Relaxed structures from a DFT study of SiMe2(NMe2)2 adsorbed on bare MgO(100)

They can include metastable forms and reference structures, such as a clean host or a free molecule. Learned potentials proposed many of the starting structures, and made any amorphous part.

A slab (C6H18Mg48N2O48Si), relaxed in r2SCAN+rVV10 with the first 32 atoms held:
123
Lattice="11.8655 0 0 0 11.8655 0 0 0 25" pbc="T T F"
O 1.464 1.476 5
O 4.431 1.476 5
O 7.397 1.476 5
O 10.364 1.476 5
Mg 2.948 2.96 5.04
Mg 5.915 2.96 5.04
Mg 8.881 2.96 5.04
Mg 11.847 2.96 5.04
O 1.464 4.442 5
O 4.431 4.442 5
O 7.397 4.442 5
O 10.364 4.442 5
Mg 2.948 5.926 5.04
Mg 5.915 5.926 5.04
Mg 8.881 5.926 5.04
Mg 11.847 5.926 5.04
O 1.464 7.408 5
O 4.431 7.408 5
O 7.397 7.408 5
O 10.364 7.408 5
Mg 2.948 8.892 5.04
Mg 5.915 8.892 5.04
Mg 8.881 8.892 5.04
Mg 11.847 8.892 5.04
O 1.464 10.375 5
O 4.431 10.375 5
O 7.397 10.375 5
O 10.364 10.375 5
Mg 2.948 11.859 5.04
Mg 5.915 11.859 5.04
Mg 8.881 11.859 5.04
Mg 11.847 11.859 5.04
Mg 1.447 1.477 7.142
Mg 4.43 1.476 7.115
Mg 7.399 1.476 7.114
Mg 10.385 1.476 7.142
O 2.953 2.961 7.119
O 5.914 2.96 7.121
O 8.877 2.959 7.117
O 11.848 2.96 7.138
Mg 1.454 4.431 7.127
Mg 4.43 4.443 7.115
Mg 7.398 4.443 7.115
Mg 10.373 4.43 7.127
O 2.95 5.927 7.118
O 5.914 5.926 7.121
O 8.878 5.927 7.118
O 11.846 5.93 7.115
Mg 1.466 7.409 7.111
Mg 4.431 7.409 7.115
Mg 7.397 7.409 7.117
Mg 10.361 7.409 7.111
O 2.95 8.89 7.117
O 5.914 8.892 7.121
O 8.878 8.891 7.118
O 11.845 8.888 7.115
Mg 1.455 10.386 7.126
Mg 4.43 10.375 7.115
Mg 7.398 10.374 7.115
Mg 10.373 10.387 7.127
O 2.953 11.857 7.119
O 5.915 11.858 7.121
O 8.877 11.858 7.118
O 11.848 11.858 7.138
O 1.496 1.478 9.245
O 4.437 1.476 9.247
O 7.397 1.476 9.244
Mg 2.951 2.961 9.181
Mg 5.915 2.959 9.197
Mg 8.88 2.963 9.175
O 4.431 4.443 9.245
O 7.395 4.443 9.245
O 1.471 4.463 9.238
O 10.351 4.454 9.233
Mg 2.948 5.929 9.186
Mg 5.913 5.925 9.197
Mg 8.88 5.927 9.189
Mg 11.845 5.928 9.175
O 1.463 7.409 9.241
O 4.431 7.409 9.241
O 7.396 7.409 9.243
O 10.364 7.409 9.242
Mg 2.948 8.888 9.185
Mg 5.913 8.892 9.197
Mg 8.88 8.891 9.19
Mg 11.844 8.89 9.175
O 1.472 10.354 9.233
O 4.431 10.374 9.245
O 7.395 10.375 9.245
O 10.351 10.364 9.237
Mg 2.952 11.858 9.18
Mg 5.915 11.859 9.197
Mg 8.88 11.854 9.176
O 10.342 1.476 9.255
Mg 11.85 2.953 9.345
Mg 11.853 11.864 9.343
H 9.08 1.435 11.509
H 1.765 4.176 11.605
H 1.899 10.73 11.559
H 2.178 0.597 11.738
H 2.147 2.474 11.845
N 0.081 2.949 11.813
H 11.535 5.01 11.796
H 11.753 9.775 11.779
N 0.15 11.858 11.792
H 10.101 4 11.861
H 10.25 10.682 11.865
C 1.576 11.627 12.092
C 1.479 3.276 12.153
C 11.119 4.097 12.23
C 11.277 10.655 12.221
C 9.491 1.406 12.52
Si 11.35 1.45 12.557
H 9.123 0.504 13.013
H 9.084 2.255 13.075
H 1.616 3.453 13.228
H 1.761 11.487 13.165
H 11.105 4.231 13.323
H 11.293 10.518 13.313
C 11.864 1.451 14.363
H 1.079 1.479 14.509
H 11.488 0.558 14.869
H 11.439 2.314 14.882

A slab (C6H18Mg48N2O48Si), relaxed in r2SCAN+rVV10 with the first 32 atoms held:
123
Lattice="11.8655 0 0 0 11.8655 0 0 0 25" pbc="T T F"
O 1.464 1.476 5
O 4.431 1.476 5
O 7.397 1.476 5
O 10.364 1.476 5
Mg 2.948 2.96 5.04
Mg 5.915 2.96 5.04
Mg 8.881 2.96 5.04
Mg 11.847 2.96 5.04
O 1.464 4.442 5
O 4.431 4.442 5
O 7.397 4.442 5
O 10.364 4.442 5
Mg 2.948 5.926 5.04
Mg 5.915 5.926 5.04
Mg 8.881 5.926 5.04
Mg 11.847 5.926 5.04
O 1.464 7.408 5
O 4.431 7.408 5
O 7.397 7.408 5
O 10.364 7.408 5
Mg 2.948 8.892 5.04
Mg 5.915 8.892 5.04
Mg 8.881 8.892 5.04
Mg 11.847 8.892 5.04
O 1.464 10.375 5
O 4.431 10.375 5
O 7.397 10.375 5
O 10.364 10.375 5
Mg 2.948 11.859 5.04
Mg 5.915 11.859 5.04
Mg 8.881 11.859 5.04
Mg 11.847 11.859 5.04
Mg 1.452 1.465 7.133
Mg 4.43 1.475 7.116
Mg 7.398 1.477 7.115
Mg 10.375 1.467 7.131
O 2.949 2.96 7.117
O 5.915 2.961 7.119
O 8.879 2.961 7.119
O 11.847 2.962 7.123
Mg 1.463 4.441 7.117
Mg 4.432 4.444 7.115
Mg 7.398 4.443 7.117
Mg 10.364 4.441 7.119
O 2.949 5.926 7.12
O 5.915 5.926 7.12
O 8.88 5.926 7.12
O 11.847 5.926 7.121
Mg 1.466 7.41 7.117
Mg 4.431 7.41 7.119
Mg 7.397 7.408 7.117
Mg 10.364 7.409 7.117
O 2.948 8.892 7.121
O 5.914 8.892 7.12
O 8.878 8.889 7.115
O 11.849 8.888 7.119
Mg 1.454 10.387 7.133
Mg 4.429 10.375 7.118
Mg 7.398 10.375 7.116
Mg 10.374 10.384 7.128
O 2.949 11.858 7.122
O 5.915 11.858 7.119
O 8.876 11.86 7.118
O 11.847 11.859 7.136
O 1.473 1.487 9.25
O 4.434 1.479 9.235
O 7.395 1.477 9.243
O 10.35 1.488 9.243
Mg 2.954 2.966 9.176
Mg 5.914 2.959 9.195
Mg 8.878 2.962 9.189
Mg 11.844 2.96 9.202
O 1.469 4.445 9.239
O 4.433 4.444 9.239
O 7.397 4.443 9.242
O 10.362 4.445 9.243
Mg 2.948 5.927 9.197
Mg 5.915 5.926 9.198
Mg 8.882 5.926 9.198
Mg 11.848 5.925 9.199
O 1.465 7.407 9.243
O 4.432 7.409 9.243
O 7.397 7.408 9.241
O 10.364 7.407 9.244
Mg 2.948 8.892 9.196
Mg 5.915 8.893 9.198
Mg 8.879 8.888 9.184
Mg 11.85 8.89 9.187
O 4.435 10.374 9.243
O 7.397 10.375 9.242
O 10.351 10.357 9.221
Mg 2.946 11.855 9.196
Mg 5.914 11.859 9.195
Mg 8.877 11.863 9.184
O 1.473 10.368 9.253
Mg 11.834 11.854 9.363
H 2.641 1.265 11.372
H 9.504 11.023 11.389
H 1.017 2.807 11.515
H 11.228 9.558 11.612
H 3.323 11.523 11.718
H 9.653 0.882 11.809
H 11.133 2.742 11.795
N 11.438 11.62 11.941
H 1.017 10.082 11.996
C 9.978 11.738 12.07
C 3.036 0.628 12.164
C 11.829 10.233 12.231
C 0.247 2.612 12.265
H 3.96 1.085 12.541
Si 0.411 0.91 13.004
H 0.345 3.378 13.039
H 9.624 11.502 13.084
N 2.056 0.466 13.214
H 11.649 9.948 13.28
H 2.733 10.438 13.888
C 2.52 11.45 14.265
H 10.491 1.4 14.64
C 11.459 0.895 14.689
H 3.447 11.836 14.707
H 1.78 11.364 15.06
H 11.282 11.758 15.084
H 0.208 1.437 15.411

A slab (C6H18Mg48N2O48Si), relaxed in r2SCAN+rVV10 with the first 32 atoms held:
123
Lattice="11.8655 0 0 0 11.8655 0 0 0 25" pbc="T T F"
O 1.464 1.476 5
O 4.431 1.476 5
O 7.397 1.476 5
O 10.364 1.476 5
Mg 2.948 2.96 5.04
Mg 5.915 2.96 5.04
Mg 8.881 2.96 5.04
Mg 11.847 2.96 5.04
O 1.464 4.442 5
O 4.431 4.442 5
O 7.397 4.442 5
O 10.364 4.442 5
Mg 2.948 5.926 5.04
Mg 5.915 5.926 5.04
Mg 8.881 5.926 5.04
Mg 11.847 5.926 5.04
O 1.464 7.408 5
O 4.431 7.408 5
O 7.397 7.408 5
O 10.364 7.408 5
Mg 2.948 8.892 5.04
Mg 5.915 8.892 5.04
Mg 8.881 8.892 5.04
Mg 11.847 8.892 5.04
O 1.464 10.375 5
O 4.431 10.375 5
O 7.397 10.375 5
O 10.364 10.375 5
Mg 2.948 11.859 5.04
Mg 5.915 11.859 5.04
Mg 8.881 11.859 5.04
Mg 11.847 11.859 5.04
Mg 1.455 1.466 7.13
Mg 4.43 1.476 7.116
Mg 7.399 1.476 7.118
Mg 10.373 1.465 7.132
O 2.95 2.962 7.117
O 5.914 2.96 7.12
O 8.879 2.962 7.118
O 11.846 2.964 7.119
Mg 1.465 4.441 7.117
Mg 4.431 4.442 7.117
Mg 7.397 4.442 7.117
Mg 10.363 4.442 7.116
O 2.948 5.926 7.121
O 5.914 5.925 7.12
O 8.88 5.926 7.12
O 11.847 5.926 7.121
Mg 1.465 7.41 7.118
Mg 4.431 7.408 7.118
Mg 7.397 7.408 7.116
Mg 10.365 7.41 7.117
O 2.949 8.89 7.119
O 5.914 8.891 7.12
O 8.88 8.891 7.117
O 11.847 8.889 7.121
Mg 1.453 10.385 7.131
Mg 4.43 10.374 7.116
Mg 7.399 10.376 7.117
Mg 10.376 10.388 7.134
O 2.952 11.857 7.119
O 5.914 11.858 7.12
O 8.877 11.858 7.122
O 11.847 11.859 7.135
O 1.482 1.492 9.229
O 4.433 1.475 9.244
O 7.394 1.478 9.243
O 10.348 1.491 9.242
Mg 2.95 2.96 9.187
Mg 5.914 2.958 9.198
Mg 8.878 2.962 9.188
Mg 11.844 2.962 9.185
O 1.464 4.444 9.244
O 4.431 4.443 9.242
O 7.397 4.444 9.242
O 10.363 4.446 9.243
Mg 2.947 5.925 9.198
Mg 5.914 5.925 9.198
Mg 8.881 5.926 9.197
Mg 11.847 5.927 9.199
O 1.466 7.406 9.244
O 4.432 7.408 9.242
O 7.397 7.408 9.241
O 10.361 7.408 9.241
Mg 2.95 8.89 9.19
Mg 5.913 8.892 9.196
Mg 8.877 8.889 9.178
Mg 11.852 8.894 9.193
O 1.476 10.36 9.243
O 4.433 10.374 9.243
O 7.395 10.371 9.241
O 10.353 10.365 9.248
Mg 2.95 11.856 9.185
Mg 5.915 11.858 9.198
Mg 8.881 11.861 9.198
Mg 11.851 -0.001 9.371
H 0.693 2.216 11.546
H 10.704 8.926 11.464
H 8.73 10.802 11.499
H 2.216 0.575 11.611
H 9.074 0.654 11.744
N 0.158 0.201 11.789
H 10.824 1.949 11.811
H 1.801 10.73 11.805
C 11.823 1.626 12.104
C 1.554 11.739 12.13
H 0.439 9.029 12.204
C 9.135 11.531 12.208
C 11.245 9.25 12.356
Si 10.873 11.047 12.7
H 8.464 11.534 13.068
H 0.112 1.837 13.171
H 10.896 8.626 13.182
H 1.752 11.843 13.207
N 11.029 11.295 14.402
H 9.701 1.057 14.464
H 0.585 9.774 14.676
C 10.387 0.515 15.114
C 0.11 10.581 15.232
H 11.119 1.238 15.502
H 0.905 11.241 15.61
H 9.813 0.14 15.973
H 11.477 10.14 16.107
